SnV<sub>2</sub> (I4/mmm), at 9 GPa | LDA | volume 14.3 Å³ per atom
Ba<sub>3</sub>SSe<sub>2</sub> (Immm) | HISS | computed band gap 3.18 eV
TiCu3 (Pm-3m) | BEEF-vdW | DOS near E<sub>F</sub> (about ±0.2 eV) 1.391 states/eV per atom | avg. Fermi velocity v<sub>F</sub> 2.436 10⁵ m/s | spin polarization around the Fermi energy 37.15 % | max. atomic spin moment m<sub>s</sub> 0.862 Bohr magnetons
Bi<sub>2</sub>Ca<sub>3</sub>Se<sub>6</sub> (R-3m) | rVV10 | harmonic mean of the directional hole effective masses 0.392 m_0 | shear modulus (VRH average) 25.72 GPa | VRH-averaged elastic modulus E 64.10 GPa | elastic tensor component C<sub>11</sub> 84.96 GPa | elastic tensor component C<sub>12</sub> 24.54 GPa